First-principles data

Within DFT-PBE, monoclinic Ba1 Li4 Na1 Si2 [P21/m, No. 11] (m/n superlattice, m = 2, n = 2) is found to have an average distance d_avg from Ba to the 12 nearest atoms of 3.479 Å and an average distance d_avg from Na to the 12 nearest atoms of 3.465 Å.